DFT results

hydroxylated wz-ZnO(0001) (5.6 μ-OH nm⁻²), Sn atom (in C5H14NOSn; bonded to O, C and N, and to 2 O of the surface) of the adsorbed product of the step O-Sn(iPr)(NMe2)2* + H2O → O-Sn(iPr)(NMe2)(OH)* + HNMe2 (earlier: Sn(iPr)(NMe2)3 binds at O-H and loses NMe2 as HNMe2), coverage 0.92 per nm² | r2SCAN+rVV10 (remark: the slab has an unscreened polarization field; the product may have lower forms) | Sn-O bond distance 2.08 Å | Sn-C bond distance 2.16 Å | Sn-N bond distance 2.30 Å | min. Sn-O bond length (to surface) 1.94 Å | d_max(Sn–O) to the surface 2.20 Å | vertical offset Δz from the highest non-H atom of the pre-adsorption surface 1.3 Å